ferroelectric orthorhombic HfO<sub>2</sub>, H<sub>i</sub>, net spin moment: 0 μB for charge +1, 1 μB for charge 0; HISS (remark: one charge is never the lowest (negative U); such values missed their lab check); vertical photoionization energy for electron emission from charge state 0: 2.42 eV; vertical PL energy, valence band hole captured by the defect at q = 0: 4.55 eV